We ran LAK on r²SCAN geometries on an O atom (bonded to 1 In and 2 Ga; to 1 In, 2 Ga and 1 Zn without the defect; 3.29 Å from the defect) at an O vacancy holding one H (charge +1; as H on metal; the missing O was bonded to 1 In, 1 Ga and 1 Zn; nearest metals In at 2.1 Å, Zn at 2.4 Å, Ga at 3.3 Å, In at 3.5 Å and Zn at 3.7 Å) in amorphous InGaZnO4 with a low mass density of 5.24 g cm⁻³ (remark: such values missed their lab check; a learned potential made the glass; includes a lasting rearrangement of the glass) and found that its quadrupole coupling C_Q of ¹⁷O is 3.78 MHz.